NaB₂F₈ (C2/m, no. 12) | r2SCAN+rVV10 shifted to the HSE06 gap | static index of refraction (electronic only) 1.48 | electronic contribution to the dielectric constant 2.19 | refractive index n (λ = 589 nm) 1.57 | long-wavelength refractive-index anisotropy 0.423 | 589 nm birefringence 0.613 | E_onset (direct absorption, α = 1/μm) 2.95 eV
TbTm₃P₄O₁₆ (Cm, no. 8) | DFT-r2SCAN | atomic volume 12 Å^3/atom
AlNa₃K₆Sb₄ (P6₃/mmc, no. 194) | r2SCAN+rVV10 | formation enthalpy -0.6 eV/atom
C₁₂H₁₂HoNaO₁₂ (C222₁, no. 20) | r2SCAN+rVV10 (remark: 4f levels left out) | ∂E_g/∂p -103 meV/GPa | calculated band-gap deformation potential dE_g/d ln V 3.87 eV | calculated direct-gap volume deformation potential a_V 3.87 eV | B 37.6 GPa
Ga₂Zn₂Co₃ (R3̄m, no. 166) | DFT-r2SCAN | 4p orbital population per Ga atom (occupied states) 2.6 | occupied Ga 4p band centre relative to E_F -3.89 eV
Nb₃In₂S₆ (R32, no. 155) | r2SCAN+rVV10 | (ρλ)_max (worst transport axis) 480 ×10⁻¹⁶ Ω m²
PdCs₂BrCl₅ (I4mm, no. 107) | r2SCAN+rVV10 | energy separation between the two highest valence bands 0.00 eV
Li3Pt2In3 (R3m) | DFT-r2SCAN | (ρλ)_max (worst transport axis) 14.7 ×10⁻¹⁶ Ω m²
Mn₂Y₂GeSiC (Cm, no. 8) | DFT-r2SCAN | elastic stiffness constant C44 93.5 GPa | elastic stiffness constant C55 73.2 GPa | elastic stiffness constant C66 67.9 GPa | elastic stiffness constant C15 10.8 GPa | elastic stiffness constant C25 6.0 GPa | elastic stiffness constant C35 -14.9 GPa
IrTiScO₆ (P3̄1c, no. 163) | DFT-HSE06 | magnitude of the largest Ir magnetic moment within atomic spheres 0.88 μ_B | magnitude of the largest O magnetic moment within atomic spheres 0.13 μ_B
Zr₂CaBaO₆ (Imm2, no. 44) | DFT-r2SCAN | m_e* along a 0.73 m_e | electron effective mass m_e* along the c direction 0.85 m_e | effective mass of electrons along the crystallographic b axis 2.2 m_e
Ga₃PdMg₄ (P4/mmm, no. 123) | DFT-r2SCAN | magnitude of C_Q(Pd) 14.0 MHz | highest nuclear quadrupole resonance frequency of palladium 4.19 MHz
Ca2VWO6 (C2/m) | DFT-HSE06 | calculated band-gap energy 1.2 eV
Nb6ZnSn (Cmmm) | DFT-r2SCAN | 4d orbital population per Nb atom (occupied states) 4.3 | occupied Nb 4d band centre relative to E_F -1.92 eV | 3d orbital population per Zn atom (occupied states) 9.9 | occupied Zn 3d band centre relative to E_F -7.10 eV | 5s orbital population per Sn atom (occupied states) 1.2 | occupied Sn 5s band centre relative to E_F -8.60 eV
Al₃FeSr₂O₈ (P2₁, no. 4) | r2SCAN+U | E_hull 22 meV per atom | ρ_calc 3.71 g/cm^3
C21H14ClNO (P-1) | r2SCAN+rVV10 | magnitude of C_Q(N) 3.98 MHz | highest nuclear quadrupole resonance frequency of nitrogen 3.11 MHz | principal component of the electric field gradient at the chlorine site 34.7 ×10²¹ V/m² | (V_xx − V_yy)/V_zz at the Cl site 0.11 | magnitude of C_Q(Cl) 68.5 MHz | highest nuclear quadrupole resonance frequency of chlorine 34.3 MHz
WCoPt2 (I4/mmm) | DFT-r2SCAN | plasma frequency 3.71 eV | Fermi-surface rms average of v_F 3.03 ×10⁵ m/s | bulk resistivity × electron mean free path 12.3 ×10⁻¹⁶ Ω m² | smallest intraband plasma frequency 2.98 eV | maximum plasma frequency 4.02 eV | resistivity scaling figure of merit ρλ for the best axis 10.6 ×10⁻¹⁶ Ω m²
Al₄PdYGe₂ (R3̄m, no. 166) | DFT-r2SCAN | (ρλ)_max (worst transport axis) 70.6 ×10⁻¹⁶ Ω m²
RhGeSb (P2₁/c, no. 14) | DFT-r2SCAN | lightness in the CIE L*a*b* color space 74 | CIELAB red-green coordinate a* -2 | CIE b* -5 | chroma (C*_ab) 5
HIO₃ (P2₁2₁2₁, no. 19) | r2SCAN+rVV10 | principal component of the electric field gradient at the hydrogen site 2.96 ×10²¹ V/m² | (V_xx − V_yy)/V_zz at the H site 0.16 | magnitude of C_Q(H) 0.204 MHz | highest nuclear quadrupole resonance frequency of hydrogen 0.161 MHz | principal component of the electric field gradient at the iodine site -60.5 ×10²¹ V/m² | (V_xx − V_yy)/V_zz at the I site 0.38
Ga₂Rb₂As₂O (C2/m, no. 12) | r2SCAN+rVV10 | atomic volume 24 Å^3/atom
GaPd₄MgSc₂ (R3̄m, no. 166) | DFT-r2SCAN | rigidity modulus 34.4 GPa | elastic modulus (E) 94.5 GPa | Poisson ratio 0.37 | ρ_calc 7.74 g/cm^3 | B 125 GPa | elastic anisotropy (universal index) 1.3
RbIrTe2 (R-3m) | r2SCAN shifted to the HSE06 gap + spin-orbit coupling | static index of refraction (electronic only) 3.22 | electronic contribution to the dielectric constant 10.4 | refractive index n (λ = 589 nm) 4.04 | long-wavelength refractive-index anisotropy 0.598 | 589 nm birefringence 1.648 | E_onset (direct absorption, α = 1/μm) 1.52 eV
Au₆Ba₂GeSb (C2/m, no. 12) | DFT-r2SCAN | magnitude of C_Q(Ge) 24.6 MHz | highest nuclear quadrupole resonance frequency of germanium 3.79 MHz | principal component of the electric field gradient at the antimony site 23.3 ×10²¹ V/m² | (V_xx − V_yy)/V_zz at the Sb site 0.63 | magnitude of C_Q(Sb) 306 MHz | highest nuclear quadrupole resonance frequency of antimony 86.0 MHz